DFT results

SG4 run on TaSn (No. 139) finished: density of electronic states g(E) within roughly 0.2 eV on either side of the Fermi level = 0.767 states/eV per atom, mean Fermi velocity ⟨v_F⟩ = 4.001 10⁵ m/s